Formula; Space group; Case; Method; Remark; Result
CrB-type YSi; Cmcm; +1.6% uniaxial strain along [100]; OFR2; -; volume 21 Å³/atom
KMg4Bi3; P4/mmm; -; DFT (PBEsol); -; volume 31 Å³/atom
rhombohedral CsAsSTe; R3m; -; GAM; -; volume 33 Å³/atom
CrMn2Ga; Fm-3m; +2.4% biaxial strain in the (001) plane, other dimensions held; DFT (PBEsol); "doubtful; without LO-TO splitting"; highest zone-center phonon 259 cm-1
cubic MgPtCuGa; F-43m; -; SG4; -; volume 14 Å³/atom
rhombohedral Ra2LaBiO6; R-3; -; DFT (r2SCAN); -; calculated band gap 2.7 eV
CaSnTeO6; P312; -; optPBE-vdW; -; volume 14 Å³/atom
NiO2; P63mc; +1.5% biaxial strain in the (0001) plane; vdW-DF-cx; doubtful: it relaxed to a cell whose proportions differ from the given one's by over 8%; volume 10 Å³/atom
rhombohedral Li4AgI5; R3m; -; r²SCAN+D3(BJ); doubtful: it includes the strain energy of another functional's geometry; formation energy -1.3 eV/atom
monoclinic La6AsP3Se2; C2; -; SevenNet-0 (machine-learned potential); -; volume 28 Å³/atom
trigonal BaNaMg2In2; P-3m1; -; DFT (PBEsol); -; formation energy -0.2 eV/atom
B2GaAl2N5; I-4m2; -; DFT (r2SCAN); without LO-TO splitting; highest zone-center phonon 1065 cm-1
trigonal ordered GaP0.5Sb0.5; P3m1; +1% uniaxial strain along [1-100]; PET-OMat-S (machine-learned potential); -; volume 25 Å³/atom
tetragonal V2W; I4/mmm; on the lattice of Nb2W; DFT (PBEsol); -; "resistivity times mean free path, ρλ (in the basal plane) 5.624 10⁻¹⁶ Ω m²; resistivity times mean free path, ρλ (along c) 10.59 10⁻¹⁶ Ω m²"
orthorhombic NbAuPd; Cmme; -; DFT (LDA); -; density of states within about 0.2 eV of the Fermi level 0.671 states/eV per atom
trigonal Y2N; P-3m1; -; DFT (PBEsol); -; volume 21 Å³/atom
monoclinic KSnF3; P2_1/m; -; EV93; doubtful; hole mass (harmonic mean over directions) 2.632 m_e
rhombohedral GeSn8C; R3m; -; DFT (PBEsol); -; volume 30 Å³/atom
monoclinic CoPt7Ge2; Cm; -; DFT (PBEsol); -; magnetic moment 0.2 μB/atom
cubic SnHg3S4; P-43m; -; hybrid DFT (HSE06); -; "density 6.334 g/cm³; mean distance to the nearest neighbour 2.605 Å; lattice constant a 6.060 Å; mean distance from the Sn site to its 4 nearest neighbours 2.754 Å"
monoclinic CaZrHf2O7; C2; +2% biaxial strain in the (001) plane; hybrid DFT (HSE06); -; calculated band gap 6.0 eV
hexagonal PdBaAs; P-6m2; -; DFT (LDA); -; volume 25 Å³/atom
tetragonal TiZn2Sb; P4/mmm; -; DFT (LDA); -; formation energy -0.1 eV/atom
tetragonal K2MgSiS4; I-42m; -; AM05; without LO-TO splitting; highest zone-center phonon 505 cm-1